Simulation summary

[ωB97M-V/SMD//B3LYP-D4] the aqueous cleavage of the Si-N bond of Si(NHSiH3)F2-NHSiH3 (a cluster model of silicon nitride) by HF, 3 further explicit waters, etchant at 1 mol/L, associative path (remark: this method missed its lab check): Gibbs free energy of the reactant complex relative to the separated reactants at 25 °C = 30.4 kJ/mol, ΔG_TS1 vs. isolated reactants (Si–F bond making plus 2 H transfers, T = 25 °C) = 40.1 kJ/mol, Gibbs energy change from the separated reactants to the first intermediate (adduct) at 25 °C = 16.9 kJ/mol, relative Gibbs energy of the adduct INT2 (25 °C, separated reactants as zero) = -16.4 kJ/mol, free energy of the product complex with respect to the isolated reactants at 25 °C = -44.2 kJ/mol
[ωB97M-V/C-PCM//B3LYP-D4] hydrolytic cleavage of the germanium–oxygen bond of the GeO2 model compound GeCl2(OH)-OGeH3 by H3O⁺ in aqueous acid, 3 further explicit waters, etchant at 1 mol/L, associative path (remark: this method missed its lab check): Gibbs free energy of the reactant complex relative to the separated reactants at 25 °C = 37.3 kJ/mol, Gibbs free energy of the first transition state (Ge-O bond formation) relative to the separated reactants at 25 °C = 54.8 kJ/mol, Gibbs energy change from the separated reactants to the first intermediate (adduct) at 25 °C = 60.5 kJ/mol, relative Gibbs energy of the adduct INT2 (25 °C, separated reactants as zero) = 56.9 kJ/mol, Gibbs free energy of the third intermediate (adduct) relative to the separated reactants at 25 °C = 53.5 kJ/mol, fourth transition-state free energy with respect to infinitely separated reactants (germanium–oxygen bond cleavage, 25 °C) = 63.8 kJ/mol